Calculated properties

- Pb₂P₂Se₆ in P2₁/c, no. 14: r²SCAN+rVV10 electron density of states mass 1.0 m_e, effective density of conduction states at 300 K 2.6e+19 per cm³, distance to the next conduction band 0.18 eV, hole mass 1.6 m_e, hole density of states mass 4.0 m_e, effective density of valence states at 300 K 2e+20 per cm³
- Ca₂MgReN₄ in Pmn2₁, no. 31: r2SCAN meta-GGA electron density of states mass 2.4 m_e, effective density of conduction states at 300 K 9.4e+19 per cm³, distance to the next conduction band of its spin 0.00 eV, hole mass 2.6 m_e, hole density of states mass 5.9 m_e, effective density of valence states at 300 K 3.6e+20 per cm³
- MnCrO3 in P-1: r²SCAN+U electron density of states mass 8.2 m_e, effective density of conduction states at 300 K 5.9e+20 per cm³, distance to the next conduction band of its spin 1.48 eV, hole mass 3.9 m_e, hole density of states mass 6.2 m_e, effective density of valence states at 300 K 3.9e+20 per cm³
- CsGdTe₂ in P6₃/mmc, no. 194: r²SCAN+rVV10 electron density of states mass 0.92 m_e, effective density of conduction states at 300 K 2.2e+19 per cm³, distance to the next conduction band of its spin 0.00 eV, hole mass 0.76 m_e, hole density of states mass 2.5 m_e, effective density of valence states at 300 K 1e+20 per cm³